Simulation summary

2H-WSe₂, O_Se–Cl_Se, 2H polytype, at the measured lattice, charge +1, atom: O with 3 W at 2.06 to 2.07 Å, part of the defect | PBEsol ΔSCF on r²SCAN geometries (remark: such values missed their lab check) | O 1s core-level binding energy shift relative to substitutional O on the Se site in charge state 0 0.57 eV
Si [Fd-3m], interstitial Cr at the 90° Shockley partial, Burgers vector 1/6⟨112⟩, line along ⟨110⟩, glide plane (111), core structure: glide set, with the double-period reconstruction, one defect per 15.4 Å of line | r²SCAN | nearest-neighbor distance of Cr at the dislocation core, charge state +1 2.55 Å | Löwdin Q(Cr), core site, charge state +1 0.78 e | Hirshfeld moment on the Cr atom at the dislocation core (q = +1) 3.84 Bohr magnetons | distance of the lowest-energy site from the dislocation core centre, charge state +1 1.7 Å | excess Voronoi volume of its most stable site in the clean dislocation core, for charge state +1 3.1 %
α-quartz SiO2 [P3221], C on O's site next to interstitial Na, charge -1 | r²SCAN | Bader effective charge of an individual Si atom at a distance of 0.7 Å from the defect center 3.13 e | Bader effective charge of an individual O atom at a distance of 1.2 Å from the defect center -1.65 e | Bader effective charge of an individual O atom at a distance of 1.5 Å from the defect center -1.64 e | Bader effective charge of an individual O atom at a distance of 1.9 Å from the defect center -1.63 e | Bader effective charge of an individual O atom at a distance of 2.9 Å from the defect center -1.57 e | Bader effective charge of an individual O atom at a distance of 3.2 Å from the defect center -1.64 e
Ir [Fm-3m], dissolved Cu | r²SCAN (remark: this method missed its lab check on differences between solutes) | equilibrium activation enthalpy of vacancy-assisted diffusion, with its most stable site as the zero of energy 4.00 eV
amorphous gallium-zinc oxide (2:1 Ga:Zn), O atom (bonded to 3 Ga; 3.27 Å from the defect) at an O vacancy holding one H (charge -1; as H on metal; the missing O was bonded to 2 Ga and 1 Zn; nearest metals Ga at 1.4 Å, Zn at 1.5 Å, Ga at 2.1 Å, Zn at 3.1 Å and Ga at 3.3 Å) | LAK on r²SCAN geometries (remark: such values missed their lab check; a learned potential made the glass; metals trap two of the electrons, and in HSE06 such forms are almost never as stable as charge +1) | ¹⁷O quadrupole coupling constant (C_Q) 5.27 MHz
wurtzite AlN with Lu on 8.33% of the cation sites, (0001) film at +3% biaxial strain, one quasi-random Al44Lu4N48 cell | LDA (remark: not checked against measurements) | static relative permittivity ε_r normal to c at constant strain 9.04 | static dielectric constant along c at fixed strain 11.46
Si₀.₅Ge₀.₅(100)(2×1) with one H per dimer atom, etch step (*Ge)2Ge(OH)2 + H2O(g) → (*Ge)Ge(OH)3 + *GeH (H2O breaking the Ge-Ge back bond; once the site has reacted with 1 H2O), 1.22 nm² cell | transition-state theory on rev-vdW-DF2//r²SCAN+rVV10 (remark: r2SCAN+rVV10 missed its lab check on barriers; one random arrangement of the alloy) | log10 of the rate per empty site in s⁻¹ for gas-phase reactant at 1 Torr crossing the barrier at 25 °C -14.1 | log10 of the rate per empty site in s⁻¹ for gas-phase reactant at 1 Torr crossing the barrier at 250 °C -7.0 | log10 of the rate per empty site in s⁻¹ for gas-phase reactant at 1 Torr crossing the barrier at 600 °C -3.0 | common logarithm of the elementary-step rate constant in s⁻¹ at 25 °C, referenced to the adsorbed state -10.2 | common logarithm of the elementary-step rate constant in s⁻¹ at 250 °C, referenced to the adsorbed state -0.3 | common logarithm of the elementary-step rate constant in s⁻¹ at 600 °C, referenced to the adsorbed state 5.0
bare W(110) slab, reaction Mo(NtBu)2(NMe2)2 → Mo(NtBu)(NMe2)2* + NtBu* (Mo(NtBu)2(NMe2)2 = bis(tert-butylimido)bis(dimethylamido)molybdenum) at a full inhibitor layer of butylphosphonic acid (bound by BuPO3H2 → PC4H10O3* + ½ H2; 5.4 per nm²), 1.48 nm² cell, gas at 10 Pa | transition-state theory on rev-vdW-DF2//r²SCAN+rVV10 (remark: not checked against measurements; a structure isn't fully relaxed; a surface atom is drawn up, over an unknown barrier; from a constrained structure, not a true saddle; its electronic state is in doubt; the inhibitors move aside, over an unknown barrier; the top may be a constrained point on the way into the layer; with estimated vibrations) | log10[k(250 °C)/s⁻¹] for the adsorbed precursor state reacting -96.8
non-crystalline In₂O₃, O atom (bonded to 3 In; 3.47 Å from the defect) at interstitial H (charge -1; as a hydroxyl; nearest metals In at 2.6 Å, In at 2.7 Å, In at 2.7 Å, In at 2.8 Å and In at 2.9 Å) | r²SCAN (remark: such values missed their lab check; a learned potential made the glass; it may ionize in a larger cell; metals trap two of the electrons, and in HSE06 such forms are almost never as stable as charge +1) | ¹⁷O quadrupole coupling constant (C_Q) 5.08 MHz | quadrupolar asymmetry parameter η_Q 0.62
Ru [P6₃/mmc], jump of one solute Cr atom into a neighboring Ru vacancy, 2.7 Å jump with fractional vector 1, 1, 0 | r²SCAN + a wind-force scattering model (remark: this method missed its lab check; the functionals differ widely; its sign is often wrong in transition metals) | electromigration wind-force coefficient K, Z*_wind × ρ, with j parallel to the jump vector (negative = force in the direction of electron flow) 36 micro-ohm cm
an isolated pair of neutral Co and Nb atoms, lowest electronic state found | scalar-relativistic r²SCAN | HOMO energy at 1.2 Å -3.33 eV | HOMO energy at 1.3 Å -3.21 eV | HOMO energy at 1.4 Å -3.18 eV | HOMO energy at 1.5 Å -3.18 eV | HOMO energy at 1.6 Å -3.22 eV | HOMO energy at 1.8 Å -3.35 eV
Cu [Fm-3m], solute Sn on the (100) surface, unreconstructed, with the step along [011], on the vicinal (9 -1 1) surface with terraces 11.4 Å wide, one Sn per 7.6 Å of step, relative to Sn in place of a top-layer Cu atom in the terrace's middle | PBEsol (remark: not checked against measurements) | site energy for substitution of a step-edge Cu atom -0.10 eV | site energy of the solute embedded in the lower terrace in place of a top-layer copper atom at the step foot 0.36 eV | site energy of the solute adsorbed at the step, with a bulk reservoir for the extra copper atom 0.13 eV | terrace adatom site energy E_site (bulk reference for the extra host Cu atom) 0.53 eV
isolated Fe atom on substrate-free 1H-MoS₂ single layer with a through-thickness S divacancy, one S atom missing from each face at the same lateral site, at the transition state for passing through | r²SCAN+rVV10 | out-of-plane distance from the centre plane of the sheet 0.00 Å | net Bader charge of Fe -0.22 e | m_Hirshfeld(Fe) 1.79 Bohr magnetons | total spin moment of the cell 2 Bohr magnetons | shortest iron–molybdenum distance 2.11 Å | energy penalty for distorting the sheet 2.89 eV
baddeleyite-type TiO2 with 6 Zr for Ti in 8 formula units, one quasi-random cell, stress-free | LDA (remark: not checked against measurements; these methods wrongly put other TiO2 phases below rutile; the baddeleyite-type cell's phonons weren't tested) | relative energy (rutile = 0) -209.4 meV per formula unit
Wulff shape of monoclinic (P21/c) HfO2, with water at a chemical potential of -1.5 eV from a free molecule's energy at 0 K, built from the faces (-101), (-111), (001), (010), (011), (100), (101), (110), (111) | r²SCAN+rVV10 (remark: not checked against measurements) | area share of the (011) faces 11 % | area share of the (110) faces 11 % | area share of the (101) faces 3 %
ZnInGaO4 [R3m], Y on In's site, ordered model, neutral | PBEsol (remark: its small supercell probably lowers the symmetry) | on-site IFC of Y (softest axis) 8.5 eV/Å² | on-site force constant of Y along the intermediate principal axis 17.0 eV/Å² | on-site IFC of Y (stiffest axis) 17.0 eV/Å²